Formula, Space group, Case, Method, Remark, Harmonic average of the effective mass of holes over crystal directions [m₀]
GeTi2O6, C222, fixed GeHf2O6 cell, r2SCAN meta-GGA, -, 2.512
Li4AsH, I41/a, -, GGA-PBE, -, 0.983
ZnGaAlO4, R3m, "+3% uniaxial deformation along [11-20], cell otherwise fixed", GGA-PBE, doubtful, 1.202
Cd6Se5Te, Cm, -1.6% (100) biaxial strain, GGA-PBEsol, -, 0.205
cubic CsTlCl3, Fm-3m, -3% uniaxial strain along [111], PBEsol+D3, -, 0.494
high tridymite (SiO2), -, "(10-10) biaxial strain, ε_∥ = +1.6%, ε_⊥ = 0", PBE+D3(BJ), doubtful, 1.487
NbTaNa2O6, R3, +2.25% [1-100]/[0001] shear strain, GGA-PBEsol, "doubtful: the k-points may have missed a band edge, or a crossing of bands", 2.574
Al4HgMgO8, F-43m, -, DFT-LDA, doubtful, 0.906
Mo2Se3Te, P-6m2, ordered P3m1 structure with 15% unlike-atom pairs, DFT-LDA, doubtful: the gap is so narrow that the bands may be inverted, 1.083
CdSSe4, Pmn21, -, DFT-LDA, -, 0.419
Zn2GaIn3O8, Cm, -, GGA-PBE, doubtful, 0.846
SnSiO4, Pc, +1.5% (001) biaxial strain, GGA-PBEsol, doubtful, 5.287